DFT results

Cu8BaP4 [I4/m, no. 87] | r2SCAN | calculated band gap 0.00 eV
InYTe3 [R3m, no. 160] | r2SCAN | electronic permittivity 11.12